{"formula": "Ta₅C₄N", "sg": "R3̄m", "xc": "DFT-LDA", "D(E) averaged from about 0.2 eV below to about 0.2 eV above EF [states/eV per atom]": 0.311}
{"formula": "RhCrMo₂N", "sg": "P4/mmm", "xc": "DFT-LDA", "D(E) averaged from about 0.2 eV below to about 0.2 eV above EF [states/eV per atom]": 1.022, "spin polarization near the Fermi level [%]": -2.58, "largest atomic spin magnetic moment [Bohr magnetons]": 0.575}
{"formula": "PtFe₂Mn₃", "sg": "P3m1", "xc": "SCAN", "remark": "not the ground state", "D(E) averaged from about 0.2 eV below to about 0.2 eV above EF [states/eV per atom]": 0.870, "spin polarization near the Fermi level [%]": -60.20, "largest atomic spin magnetic moment [Bohr magnetons]": 3.786}
{"formula": "Pd₅Ti₃", "sg": "P4/mmm", "case": "uniaxial [100] strain of +1.2%", "xc": "MS2", "D(E) averaged from about 0.2 eV below to about 0.2 eV above EF [states/eV per atom]": 0.626}
{"formula": "Ti₄CN₃", "sg": "Cmmm", "case": "uniaxial [010] strain of +1.6%", "xc": "HSE", "D(E) averaged from about 0.2 eV below to about 0.2 eV above EF [states/eV per atom]": 0.243}
{"formula": "Ge₃SSe₃Te₂", "sg": "P3m1", "case": "-3.6% biaxial strain in (0001), no Poisson relaxation", "xc": "HSE06+D3(BJ)", "D(E) averaged from about 0.2 eV below to about 0.2 eV above EF [states/eV per atom]": 0.360}
{"formula": "Sr2Zn4Ga3Sn", "sg": "P-4m2", "xc": "DFT-LDA", "D(E) averaged from about 0.2 eV below to about 0.2 eV above EF [states/eV per atom]": 0.359}
{"formula": "η-Sn₄Au", "sg": "Ccce", "case": "uniaxial [100] strain of +3.6%", "xc": "GGA-PBEsol", "D(E) averaged from about 0.2 eV below to about 0.2 eV above EF [states/eV per atom]": 0.478, "longitudinal stress in uniaxial tension (+) or compression (−) [GPa]": 2.180}
{"formula": "ReUB₃", "sg": "P6₃/mmc", "xc": "rMS-RPBEl", "D(E) averaged from about 0.2 eV below to about 0.2 eV above EF [states/eV per atom]": 0.684}
{"formula": "TiAgGe2", "sg": "P4/nmm", "case": "on the lattice of HfAgGe2", "xc": "GGA-PBEsol", "D(E) averaged from about 0.2 eV below to about 0.2 eV above EF [states/eV per atom]": 0.524, "shear modulus (VRH average) [GPa]": 47.12, "isotropic Young's modulus in the Voigt–Reuss–Hill (VRH) scheme [GPa]": 119.5, "stiffness matrix element C11 [GPa]": 139.7, "stiffness matrix element C12 [GPa]": 78.82, "stiffness matrix element C13 [GPa]": 54.13}
{"formula": "Mg6Pd2AlGa", "sg": "Pmm2", "case": "+0.5% uniaxial strain along [010]", "xc": "GGA-PBEsol", "D(E) averaged from about 0.2 eV below to about 0.2 eV above EF [states/eV per atom]": 0.361, "longitudinal stress in uniaxial tension (+) or compression (−) [GPa]": 0.430}
{"formula": "TiSe₂", "sg": "R3̄m", "case": "+1.6% (0001) biaxial strain", "xc": "rev-vdW-DF2", "remark": "doubtful: the average over energy may be far from the value at the Fermi level itself, and can even change the other way", "D(E) averaged from about 0.2 eV below to about 0.2 eV above EF [states/eV per atom]": 0.297}
{"formula": "PdTa₂Sb₃", "sg": "P4̄m2", "xc": "GGA-PBEsol", "D(E) averaged from about 0.2 eV below to about 0.2 eV above EF [states/eV per atom]": 0.661, "shear modulus (VRH average) [GPa]": 62.51, "isotropic Young's modulus in the Voigt–Reuss–Hill (VRH) scheme [GPa]": 164.2, "stiffness matrix element C11 [GPa]": 192.4, "stiffness matrix element C12 [GPa]": 131.3, "stiffness matrix element C13 [GPa]": 105.9}
{"formula": "Ga", "sg": "Pa3̄", "xc": "r2SCAN-L", "remark": "doubtful", "D(E) averaged from about 0.2 eV below to about 0.2 eV above EF [states/eV per atom]": 0.374}
{"formula": "Fe8MnNi", "sg": "P3m1", "xc": "r²SCAN", "D(E) averaged from about 0.2 eV below to about 0.2 eV above EF [states/eV per atom]": 1.041, "spin polarization near the Fermi level [%]": -73.82, "largest atomic spin magnetic moment [Bohr magnetons]": 3.562}
{"formula": "perovskite FeSrO₃", "xc": "r2SCAN+SOC", "D(E) averaged from about 0.2 eV below to about 0.2 eV above EF [states/eV per atom]": 0.164, "largest atomic spin magnetic moment [Bohr magnetons]": 3.385, "largest magnitude of the atomic orbital moment μL [Bohr magnetons]": 0.012, "experiment": "ordered moment 2.7 μB (cubic perovskite, for Fe, spiral order, near-stoichiometric oxygen)"}
{"formula": "Co₄MoNb₅", "sg": "P4/mmm", "case": "-1.5% (001) biaxial strain", "xc": "r²SCAN", "D(E) averaged from about 0.2 eV below to about 0.2 eV above EF [states/eV per atom]": 1.139, "elastic strain energy [meV/atom]": 8.739, "avg. in-plane stress (+ = tension) [GPa]": -5.771}
{"formula": "IrNb₃", "sg": "Pm3̄n", "case": "-2.4% (111) biaxial strain", "xc": "r²SCAN", "D(E) averaged from about 0.2 eV below to about 0.2 eV above EF [states/eV per atom]": 0.613, "elastic strain energy [meV/atom]": 22.68, "avg. in-plane stress (+ = tension) [GPa]": -8.852}
{"formula": "Mg2Fe3Ga", "sg": "R-3m", "xc": "GGA-PBEsol", "D(E) averaged from about 0.2 eV below to about 0.2 eV above EF [states/eV per atom]": 0.900, "spin polarization near the Fermi level [%]": -42.47, "shear modulus (VRH average) [GPa]": 61.79, "isotropic Young's modulus in the Voigt–Reuss–Hill (VRH) scheme [GPa]": 155.9, "stiffness matrix element C11 [GPa]": 187.9, "stiffness matrix element C12 [GPa]": 73.82}
{"formula": "Au₂Rh₆Hf", "sg": "Immm", "xc": "r²SCAN", "D(E) averaged from about 0.2 eV below to about 0.2 eV above EF [states/eV per atom]": 1.115}
{"formula": "ordered Sn₀.₂₅Ge₀.₇₅S", "sg": "Pmmm", "case": "P = 1.5 GPa", "xc": "WC", "D(E) averaged from about 0.2 eV below to about 0.2 eV above EF [states/eV per atom]": 0.035}
{"formula": "GaTa₂C MAX phase", "sg": "P6₃/mmc", "case": "uniaxial [11̄00] strain of +2.25%", "xc": "r²SCAN", "D(E) averaged from about 0.2 eV below to about 0.2 eV above EF [states/eV per atom]": 0.384, "elastic strain energy [meV/atom]": 5.671, "longitudinal stress in uniaxial tension (+) or compression (−) [GPa]": 5.358}
{"formula": "Cu₄PdSr", "sg": "P6̄m2", "case": "+1.5% biaxial strain in (0001), no Poisson relaxation", "xc": "AM05", "remark": "doubtful: the k-mesh, or the interpolation on it, may be too coarse", "D(E) averaged from about 0.2 eV below to about 0.2 eV above EF [states/eV per atom]": 0.309}
{"formula": "Au₂Pd₆Re", "sg": "C2/m", "xc": "GGA-PBEsol", "D(E) averaged from about 0.2 eV below to about 0.2 eV above EF [states/eV per atom]": 1.137}